{"formula": "amorphous-like RuO2 layer on Ru(0001) with 3.8 surface OH per nm² (modelling Ru's native oxide)", "case": "reaction O-H* + Ta(NMe2)5 → O-Ta(NMe2)4* + HNMe2 (Ta(NMe2)5 = pentakis(dimethylamido)tantalum), cell footprint 1.57 nm²", "xc": "RPBE//r2SCAN+rVV10", "remark": "not checked against measurements; its electronic state is in doubt; one patch of a glass that a learned potential made", "reaction energy (from the separated reactants to the adsorbed products) [eV]": 0.15, "reaction energy (from the separated reactants to the separated products) [eV]": -0.20, "reaction energy (from the separated reactants to the separated products, with the surface annealed) [eV]": -0.09, "desorption energy of the gaseous product [eV]": -0.35}
{"formula": "clean (111) facet of Pt", "case": "reaction Ru(dmpd)2 → Ru(dmpd)* + dmpd* (Ru(dmpd)2 = bis(2,4-dimethylpentadienyl)ruthenium), cell footprint 1.07 nm²", "xc": "RPBE//r2SCAN+rVV10", "remark": "not checked against measurements; its electronic state is in doubt", "reaction energy (from the separated reactants to the adsorbed products) [eV]": 0.06}
{"formula": "bare amorphous HfO2", "case": "reaction MoF6 → MoF5* + F*, 1.19 nm² cell", "xc": "optB88-vdW//r2SCAN+rVV10", "remark": "not checked against measurements; one patch of a glass that a learned potential made", "reaction energy (from the separated reactants to the adsorbed products, with the surface annealed) [eV]": -3.18}
{"formula": "amorphous Si3N4 with 4.3 NH2 and 4.3 NH per nm²", "case": "reaction [C6H5O]* + Ru(tmm)(CO)3 → [C6H5O]Ru(tmm)(CO)2* + CO (Ru(tmm)(CO)3 = tricarbonyl(trimethylenemethane)ruthenium) at a full inhibitor layer of phenol (bound by phenol → C6H5O* + H*; 1.7 per nm²), 1.16 nm² cell", "xc": "HSE06-D3(BJ)//r2SCAN+rVV10", "remark": "not checked against measurements; a product has no bond to the surface, and might desorb; its edge-sharing tetrahedra may be unusually reactive; one patch of a glass that a learned potential made; the slab has a lower form", "reaction energy (from the separated reactants to the adsorbed products) [eV]": 0.84, "reaction energy (from the separated reactants to the separated products) [eV]": 1.04}
{"formula": "amorphous SiO2 with 4.1 OH per 100 Å² of surface", "case": "reaction O-H* + Ru(tmm)(CO)3 → O-Ru(CO)3(tmm·H)* (Ru(tmm)(CO)3 = tricarbonyl(trimethylenemethane)ruthenium) at a full inhibitor layer of (dimethylamino)dimethyl(3,3,3-trifluoropropyl)silane (bound by SiMe2(C2H4CF3)(NMe2) + H* → SiC5H10F3* + C2H7N; 2.1 per nm²), cell footprint 1.45 nm²", "xc": "HSE06-D3(BJ)//r2SCAN+rVV10", "remark": "not checked against measurements; one patch of a glass that a learned potential made; the slab has a lower form", "reaction energy (from the separated reactants to the adsorbed products) [eV]": 0.22}
{"formula": "clean (110) facet of Mo", "case": "reaction MoF6 → MoF5* + F* at a full inhibitor layer of butanethiol (bound by BuSH → C4H9S* + ½ H2; 5.9 per nm²), cell footprint 1.54 nm²", "xc": "r2SCAN+rVV10", "remark": "not checked against measurements; the inhibitors move aside, over an unknown barrier", "reaction energy (from the separated reactants to the adsorbed products) [eV]": -1.55}
{"formula": "clean (111) facet of Cu", "case": "reaction [C7H8N]* + Ru(EtCp)2 → EtCp* + [C7H8N]Ru(EtCp) (Ru(EtCp)2 = bis(ethylcyclopentadienyl)ruthenium) at a full inhibitor layer of p-toluidine (bound by toluidine → C7H8N* + ½ H2; 4.0 per nm²), cell footprint 1.48 nm²", "xc": "r2SCAN+rVV10", "remark": "not checked against measurements; a surface atom is drawn up, over an unknown barrier", "reaction energy (from the separated reactants to the separated products) [eV]": 4.20}
{"formula": "clean (111) facet of Ir", "case": "reaction MoCl5 → MoCl4* + Cl* at a full inhibitor layer of (dimethylamino)trimethylsilane (bound by SiMe3(NMe2) → SiC5H14N* + ½ H2; 1.9 per nm²), cell footprint 1.59 nm²", "xc": "r2SCAN+rVV10", "remark": "not checked against measurements; the inhibitors move aside, over an unknown barrier", "reaction energy (from the separated reactants to the adsorbed products) [eV]": -2.74}
{"formula": "clean (110) facet of W", "case": "reaction [C6H5N]H* + Hf(OiPr)4 → [C6H5N]Hf(OiPr)3* + iPrOH (Hf(OiPr)4 = tetraisopropoxohafnium) at a full inhibitor layer of aniline (bound by aniline → C6H6N* + ½ H2; 2.7 per nm²), cell footprint 1.48 nm²", "xc": "rev-vdW-DF2//r2SCAN+rVV10", "remark": "not checked against measurements", "reaction energy (from the separated reactants to the adsorbed products) [eV]": -0.74}
{"formula": "Ge(100)-(2×1):H with one H per dimer atom", "case": "reaction PH2(tBu) → PH2* + tBu* (PH2(tBu) = (tert-butyl)phosphine), cell footprint 1.28 nm²", "xc": "rev-vdW-DF2//r2SCAN+rVV10", "remark": "not checked against measurements", "reaction energy (from the separated reactants to the adsorbed products) [eV]": 0.98}
{"formula": "wurtzite CoO(0001) with 5.7 bridging OH per nm² (a model of cobalt's native oxide)", "case": "reaction O-[C6H11]* + MoCl5 → O-MoCl4* + [C6H11]Cl* at a full inhibitor layer of 3-hexyne (bound by hexyne + H* → C6H11*; 2.8 per nm²), 1.40 nm² cell", "xc": "optB88-vdW//r2SCAN+rVV10", "remark": "not checked against measurements; a product has no bond to the surface, and might desorb; a surface atom is drawn up, over an unknown barrier; its electronic state is in doubt; other bonds change too; this method nearly closes the oxide's gap", "reaction energy (from the separated reactants to the adsorbed products) [eV]": -1.44}
{"formula": "amorphous MoO3 with 4.1 OH/nm² (native-oxide model for Mo) after O-H* + MoO2Br2 → O-MoO2Br* + HBr", "case": "reaction MoO2Br* + H2 → MoHOBr(OH)*, cell footprint 1.46 nm²", "xc": "rev-vdW-DF2//r2SCAN+rVV10", "remark": "not checked against measurements; one patch of a glass that a learned potential made; the precursor's own reaction is doubtful; the reference surface relaxed to a lower form", "reaction energy (from the separated reactants to the adsorbed products) [eV]": 0.42}
{"formula": "amorphous WO3 with 4.1 OH per nm² (a model of tungsten's native oxide), carrying the product of O-H* + Mo(cht)(CO)3 → O-Mo(CO)3(cht·H)*", "case": "reaction Mo(CO)3(cht·H)* + H2 → MoH(CO)3* + cht·H2, cell footprint 1.46 nm²", "xc": "rev-vdW-DF2//r2SCAN+rVV10", "remark": "not checked against measurements; one patch of a glass that a learned potential made; other bonds change too; the precursor's own reaction is doubtful", "reaction energy (from the separated reactants to the adsorbed products) [eV]": -0.20, "reaction energy (from the separated reactants to the separated products) [eV]": 0.68, "desorption energy of the gaseous product [eV]": 0.88}
{"formula": "bare Ru(0001)", "case": "reaction TaCl5 → TaCl4* + Cl* at a full inhibitor layer of (dimethylamino)trimethylsilane (bound by SiMe3(NMe2) → SiC5H14N* + ½ H2; 1.9 per nm²), less one molecule per cell,, 1.57 nm² cell", "xc": "r2SCAN+rVV10", "remark": "not checked against measurements", "reaction energy (from the separated reactants to the adsorbed products) [eV]": -4.41}
{"formula": "clean (111) facet of Rh", "case": "reaction Ru(EtCp)2 → C14H17Ru* + H* (by C-H scission; Ru(EtCp)2 = bis(ethylcyclopentadienyl)ruthenium), cell footprint 0.99 nm²", "xc": "rev-vdW-DF2//r2SCAN+rVV10", "remark": "not checked against measurements; its electronic state is in doubt; r2SCAN+rVV10's magnetism here may be an artefact", "reaction energy (from the separated reactants to the adsorbed products, with the surface annealed) [eV]": -2.54}
{"formula": "bare C54-TiSi2(001)", "case": "reaction C5H4N* + H2 → pyridine + H* at a full inhibitor layer of pyridine (bound by pyridine → C5H4N* + H*; 3.8 per nm²), 1.57 nm² cell", "xc": "r2SCAN+rVV10", "remark": "this method missed its lab check on layers' densities and losses; the slab has a lower form", "reaction energy (from the separated reactants to the separated products, with the surface annealed) [eV]": 1.34}